{"formula": "SiOCH, modeled as methylated amorphous SiO2 with 2.8 Si-CH3 and 1.4 OH per nm²", "case": "reaction O-H* + SiMe3(OMe) → O-SiMe3* + MeOH (SiMe3(OMe) = methoxytrimethylsilane), slab cell with a surface area of 1.45 nm²", "xc": "HSE06-D3(BJ)//r²SCAN+rVV10", "remark": "not checked against measurements; one patch of a glass that a learned potential made; the slab may have a lower form", "ΔE, separated reactants → adsorbed products [eV]": -0.98, "reaction energy from the separated reactants to the separated products [eV]": -0.56, "by-product desorption energy [eV]": 0.42}
{"formula": "SiClF* → SiF* + Cl* on C49 TiSi2(021) (Si-terminated, a < c < b setting)", "xc": "optB88-vdW//rev-vdW-DF2", "remark": "not checked against measurements", "reaction energy with each species adsorbed separately [eV]": -0.48}
{"formula": "amorphous La2O3 network", "case": "reaction La-O + HF → La-F + H-O of one molecule with one La-O bond, site-averaged over 3 representative bonds", "xc": "r²SCAN on r²SCAN+rVV10 geometries", "remark": "the same calculation in r2SCAN+rVV10 missed its lab check on reaction energies; a learned potential made the glass; the search is unsure in glasses with a metal; at some sites the attacked bond doesn't fully break", "E(product) − E(empty glass) − E(free molecule) [eV]": -1.37}
{"formula": "the reaction Ir(Me-amd)* → Ir(CH3NC(CH3)NCH2)* + H* on Al/Ir-terminated IrAl(110)", "case": "Me-amd: N,N'-dimethylacetamidinate", "xc": "RPBE//rev-vdW-DF2", "remark": "this method puts whole depositions too far uphill", "reaction energy with each species adsorbed separately [eV]": 0.29}
{"formula": "the reaction Mo(CH2CHCH2)* → Mo* + CH2CHCH2* on Mo(110)", "xc": "r²SCAN+rVV10//rev-vdW-DF2", "remark": "this method puts whole depositions too far uphill", "reaction energy with each species adsorbed separately [eV]": -0.14}
{"formula": "the reaction CH2* + O* → CH* + OH* on Ni(111)", "xc": "RPBE//rev-vdW-DF2", "remark": "not checked against measurements", "reaction energy with each species adsorbed separately [eV]": -0.15}
{"formula": "Ru(0001) (clean surface)", "case": "reaction [C4H7O]* + Ru(PhEt)(Et-chd) → [C4H7O]Ru(PhEt)* + Et-chd (Ru(PhEt)(Et-chd) = (1-ethyl-1,4-cyclohexadiene)(ethylbenzene)ruthenium) at a full inhibitor layer of butanal (bound by butanal → C4H7O* + ½ H2; 3.8 per nm²), less one molecule per cell,, slab cell with a surface area of 1.57 nm²", "xc": "r²SCAN+rVV10", "remark": "not checked against measurements; a spectator ligand has slipped on or left its metal", "reaction energy from the separated reactants to the separated products [eV]": -0.10}
{"formula": "amorphous Al2O3 with 7.2 OH per 100 Å² of surface", "case": "reaction [C8H17S]* + MoCl5 → Cl* + [C8H17S]MoCl4 at a full inhibitor layer of 1-octanethiol (bound by OctSH + OH* → C8H17S* + H2O; 4.5 per nm²), slab cell with a surface area of 1.11 nm²", "xc": "rev-vdW-DF2//r²SCAN+rVV10", "remark": "not checked against measurements; one patch of a glass that a learned potential made; the separated products may be too high; the slab has a lower form", "reaction energy from the separated reactants to the separated products [eV]": -0.18}
{"formula": "CH3C(CH)NH2(ads) → CH3C(CH)NH(ads) + H(ads) on NiAl(110) with mixed Al/Ni termination", "xc": "rev-vdW-DF2", "remark": "not checked against measurements", "reaction energy with each species adsorbed separately [eV]": -0.33}
{"formula": "SiCl2I2(ads) → SiCl2I(ads) + I(ads) on Si-terminated tetragonal MoSi2(112)", "xc": "r²SCAN+rVV10//rev-vdW-DF2", "remark": "not checked against measurements; an adsorbate has partly split", "reaction energy with each species adsorbed separately [eV]": -1.64}
{"formula": "reaction Mo(N(CH3)2)* + H* → Mo* + HN(CH3)2* on Mo/N-terminated β-Mo2N(001)", "xc": "rev-vdW-DF2", "remark": "this method puts whole depositions too far uphill", "reaction energy with each species adsorbed separately [eV]": 0.60}
{"formula": "a-Si3N4 surface bearing 4.3 NH2 groups and 4.3 NH groups per nm²", "case": "reaction N-H* + WCl5 → N-WCl4* + HCl at a full inhibitor layer of acetylacetone (enol) (bound by Hacac + NH2* → C5H7O2* + NH3; 3.4 per nm²), less one molecule per cell,, slab cell with a surface area of 1.16 nm²", "xc": "rev-vdW-DF2//r²SCAN+rVV10", "remark": "not checked against measurements; its edge-sharing tetrahedra may be unusually reactive; one patch of a glass that a learned potential made; the slab has a lower form", "reaction energy from the separated reactants to the separated products [eV]": -0.27}
{"formula": "surface reaction C2H4(ads) → CH2CH(ads) + H(ads) on ScSi(010) with mixed Sc/Si termination (c < a < b)", "xc": "r²SCAN+rVV10//rev-vdW-DF2", "remark": "not checked against measurements", "reaction energy with each species adsorbed separately [eV]": 0.12}
{"formula": "Ti(NH2)I4(ads) → TiI4(ads) + NH2(ads) on mixed-terminated (N/Ti) TiN(100)", "xc": "optB88-vdW//rev-vdW-DF2", "remark": "this method puts whole depositions too far uphill; an adsorbed state has a lower form, perhaps behind a barrier", "reaction energy with each species adsorbed separately [eV]": 1.73}
{"formula": "Si(001)-(2×1), bare except at the reaction site", "case": "reaction Si2H5* → SiH2* + SiH3* (decomposition of an adsorbed fragment; the group's SiH3 moves to a surface Si atom that is three or more bonds from its site, and its Si atom bonds to a surface Si atom that is two bonds from its site) at the two atoms of one dimer (Si-Si2H5 and Si-H), lateral cell area of 2.36 nm²", "xc": "rev-vdW-DF2//r²SCAN+rVV10", "remark": "not checked against measurements; a state with two lone dangling bonds may have a lower, spin-polarized form; other bonds change too", "reaction energy (negative = exothermic) [eV]": -0.40}
{"formula": "the reaction cyclo[CH2CH2CH2CHCHCH]* → chd* + H* on Al-terminated γ-TiAl(110)", "case": "chd: 1,3-cyclohexadiene", "xc": "RPBE//rev-vdW-DF2", "remark": "not checked against measurements", "reaction energy with each species adsorbed separately [eV]": 0.32}
{"formula": "amorphous SiBCN (hydrogen content 8 at.%, cell composition Si28B24N54C8H10)", "case": "reaction B-N + NH3 → B-NH2 + H-N of one molecule with one B-N bond, minimum from a search over such bonds", "xc": "r²SCAN on r²SCAN+rVV10 geometries", "remark": "the same calculation in r2SCAN+rVV10 missed its lab check on reaction energies; the glass is a bond-switching model; this glass's gap and easiest reactions may be those of defects", "E(product) − E(empty glass) − E(free molecule) [eV]": -1.96}
{"formula": "the reaction Co(CH3C(O)CHC(CH2)O)* → Co* + CH3C(O)CHC(CH2)O* on Co/Si-terminated CoSi(100)", "xc": "optB88-vdW//rev-vdW-DF2", "remark": "this method puts whole depositions too far uphill", "reaction energy with each species adsorbed separately [eV]": 0.38}
{"formula": "cyclo[CH2CHCHCHCH2CHCHCH](ads) + O(ads) → cyclo[CCHCH2CHCHCHCH2CH](ads) + OH(ads) on Rh(111)", "xc": "rev-vdW-DF2", "remark": "not checked against measurements", "reaction energy with each species adsorbed separately [eV]": 0.35}
{"formula": "CH3CNC dissociation into CH3C and CN on the Ni-terminated (100) surface of δ-Ni2Si (lattice axes b < a < c)", "xc": "r²SCAN+rVV10//rev-vdW-DF2", "remark": "not checked against measurements", "reaction energy with each species adsorbed separately [eV]": -0.53}
{"formula": "bare Cu(111)", "case": "reaction MoO2Cl2 → MoO2Cl* + Cl* at a full inhibitor layer of acetylacetone (enol) (bound by Hacac → C5H7O2* + ½ H2; 2.7 per nm²), 1.48 nm² cell", "xc": "optB88-vdW//r²SCAN+rVV10", "remark": "not checked against measurements; the inhibitors move aside, over an unknown barrier", "ΔE, separated reactants → adsorbed products [eV]": -1.48}
{"formula": "amorphous HfO2 with 6.7 OH per nm²", "case": "reaction AlMe3 → AlMe2* + Me* (AlMe3 = trimethylaluminium), 1.19 nm² cell", "xc": "ωB97M-V//r²SCAN+rVV10", "remark": "not checked against measurements; one patch of a glass that a learned potential made", "ΔE, separated reactants → adsorbed products [eV]": -1.76}
{"formula": "*CHNH2 → *CHNH + *H over Co(0001)", "xc": "rev-vdW-DF2", "remark": "not checked against measurements", "reaction energy with each species adsorbed separately [eV]": -0.52}
{"formula": "otherwise bare Si(001)-2×1 with a single-atomic-layer Ge termination", "case": "reaction SnH2* → Sn* + H2(g) (elimination from an adsorbed fragment; the group's H leaves with one of its own H atoms) bridging the two atoms of one dimer (Ge and Ge), lateral cell area of 2.36 nm²", "xc": "RPBE//r²SCAN+rVV10", "remark": "not checked against measurements; the surface rearranged as it relaxed", "ΔE to the non-interacting products (reaction energy) [eV]": -0.38, "reaction energy to the adsorbed products, before desorption [eV]": -0.35, "product desorption energy [eV]": -0.03}